Calculated properties

In4TeSe2S (Cm) was studied in revPBE, where its CBM effective mass equals 0.59 m_0.
GeSi2C3 (#186) ((11-20) in-plane biaxial strain of -0.8%) was studied in DFT-PBE, where its CBM effective mass equals 0.42 m_0.
Within DFT-r2SCAN, YAlO3 (yttrium orthoaluminate) (#155) is found to have a CBM effective mass of 0.56 m_0.
Within DFT (LDA), PtKCsF6 (#216) is found to have a CBM effective mass of 1.88 m_0.
NbTaY2O8 (#5) ((010) in-plane biaxial strain of -1.2%) was studied in DFT-PBEsol (remark: doubtful), where its CBM effective mass equals 2.01 m_0.
Within DFT-PBEsol, a nanosheet of ZrHf2S6 (biaxial strain ε∥ = -0.75%) (remark: doubtful) is found to have a CBM effective mass of 0.41 m_0.
tetragonal zinc difluoride (+1.5% axial strain in the [001] direction) was studied in DFT-PBEsol, where its CBM effective mass equals 0.42 m_0.
SnHf2Ba3O9 (#123) was studied in vdW-DF2, where its CBM effective mass equals 0.38 m_0.
SnF4 (I4/mmm) (-0.8% biaxial strain in the (001) plane) was studied in rev-vdW-DF2, where its CBM effective mass equals 0.58 m_0.
Within DFT-PBE, Al2GaInSb4 (#1) (P1 configuration, 58% heteroatomic pairs) (remark: doubtful: the gap is so narrow that the bands may be inverted) is found to have a CBM effective mass of 0.02 m_0.
TiRuTe (F-43m) (+4.5% biaxial strain in the (111) plane, other dimensions held) was studied in rSCAN (remark: doubtful), where its CBM effective mass equals 0.72 m_0.
Within optB88-vdW, Ti2ZrPb3O9 (#6) (remark: doubtful) is found to have a CBM effective mass of 1.04 m_0.
Within DFT-PBEsol, Lu2Se3 (lutetium(III) selenide) (#167) is found to have a CBM effective mass of 0.67 m_0.
Within vdW-DF-C09, Hf2Mg3O7 (#36) is found to have a CBM effective mass of 0.41 m_0.
A nanosheet of AlN (aluminum nitride) was studied in DFT-PBEsol, where its CBM effective mass equals 0.50 m_0.
Mg2HgSeTe2 (#44) was studied in DFT-PBEsol, where its CBM effective mass equals 0.11 m_0.
Within mBJ, SnPbSr2O6 (#87) is found to have a CBM effective mass of 0.33 m_0.
Within vdW-DF-cx, Ba2SnO4 (barium orthostannate) (#62) is found to have a CBM effective mass of 0.40 m_0.
SnSiO4 (#82) was studied in revPBE, where its CBM effective mass equals 0.73 m_0.
In experiments on SrTiO3 (Pm-3m), the electron mass is 1.3 m_e (density-of-states, degenerate n-type, Schottky barrier tunnelling). Within rev-vdW-DF2, SrTiO3 (Imma) is found to have a CBM effective mass of 0.59 m_0.
chalcopyrite lithium indium sulfide was studied in DFT-PBEsol, where its CBM effective mass equals 0.30 m_0.
Within DFT-PBEsol, TaLi7O6 (#146) (-1.5% axial strain in the [1-100] direction) (remark: doubtful) is found to have a CBM effective mass of 2.40 m_0.
Within DFT-PBE, HfTiO4 (Cm) (remark: doubtful) is found to have a CBM effective mass of 9.14 m_0.
Within r2SCAN+D3(BJ), ScSbSeTe2 (#11) ((001) in-plane biaxial strain of -1.5%) is found to have a CBM effective mass of 0.65 m_0.
Within GFN1-xTB (tight binding), a nanosheet of W2SSe3 (+0.8% in-plane uniaxial strain perpendicular to the shortest lattice vector) is found to have a CBM effective mass of 0.45 m_0.
cubic lead zirconium oxide (#221) was studied in rSCAN, where its CBM effective mass equals 0.29 m_0.
AlSc3O6 (#148) (lattice fixed to that of AlIn3O6) was studied in DFT-r2SCAN, where its CBM effective mass equals 2.95 m_0.
Within DFT-PBE, HfZrO4 (HZO) (#59) (+1.6% (001) biaxial strain, out-of-plane dimension fixed) is found to have a CBM effective mass of 0.95 m_0.
Within DFT-PBEsol, AlGaYN3 (#8) (-1.5% axial strain in the [100] direction) is found to have a CBM effective mass of 0.68 m_0.
ScInAlN3 (P3m1) was studied in DFT-PBE, where its CBM effective mass equals 0.54 m_0.
Within DFT-r2SCAN, RbAlPBr (Cc) (+1.5% biaxial strain in the (100) plane, other dimensions held) is found to have a CBM effective mass of 0.31 m_0.
Within DFT-r2SCAN, pre-perovskite PbTiO3 (I4/m) is found to have a CBM effective mass of 1.13 m_0.